crystal  space group  method  result
MgZn3O4  Pm  GGA-PBE  mean atomic volume 12.3 Å³/atom
Sr5Cr2V3O14  P1  PBE+U  unit cell dimension a 5.688 Å; cell length b 5.707 Å; c lattice constant 11.83 Å